Simulation summary

Compound; System; Method; Weight of Sn-centered 5s orbitals in the relaxed anion's excess-electron orbital [%]; Weight of Cl-centered 3p orbitals in the relaxed anion's excess-electron orbital [%]; Weight of Sn-centered 5p orbitals in the relaxed anion's excess-electron orbital [%]; Weight of O-centered 2p orbitals in the relaxed anion's excess-electron orbital [%]; r_rms (added-electron orbital, anion at its optimized geometry) [Å]
gaseous SnCl2(OH); name: dichloro(hydroxo)tin; ωB97M-V//ωB97X-D3(BJ); 32; 31; 25; 7; 2.1